First-principles data

Crystal  System  Theory  Remark  Infrared band strength per cell, summed over the two in-plane axes [km/mol]
α-cristobalite SiO₂(101) with a single-silanol density of 4.9 nm⁻²  band of the rock of CH3 bonded to N (mixed with the rock of CH3 bonded to C; the lower in wavenumber of 2 such; 2 modes per cell) at the reacting site before the step O-Hf(NEtMe)(OH)2* + H2O → O-Hf(OH)3* + HNEtMe (earlier: Hf(NEtMe)4 binds at O-H and loses NEtMe as HNEtMe, then H2O replaces the grafted group's NEtMe with OH, releasing HNEtMe (twice)), in-plane cell area of 1.6 nm²  DFT (PBEsol)  not checked against measurements; rough, from few k-points  5.2